Q: What does rev-vdW-DF2 give for the saddle point for Cl migration into the Al-terminated (110) surface of Al₃Ti (1.4 Cl per nm², connecting the most stable surface site and the most stable site between 2.15 and 5 Å deep) (remark: the saddle leads to a state with a displaced host atom)?
A: The height of the chlorine atom over the uppermost atoms of the pristine surface is -5.05 Å, the distance from the chlorine atom to its nearest aluminum neighbor is 2.13 Å, the distance from the chlorine atom to its nearest titanium neighbor is 2.29 Å and the Bader charge on Cl is -1.40 e.

Q: What does rev-vdW-DF2 give for the transition state for inward diffusion of Cl at Ti₅Si₃(0001) with mixed Si/Ti termination (between the most favorable site in the first 2.15 Å below the surface and the most favorable one 2.15–4.3 Å down, 2.1 Cl atoms/nm²)?
A: The height of the chlorine atom over the uppermost atoms of the pristine surface is -2.54 Å, the distance from the chlorine atom to its nearest titanium neighbor is 2.21 Å and the Bader charge on Cl is -0.95 e.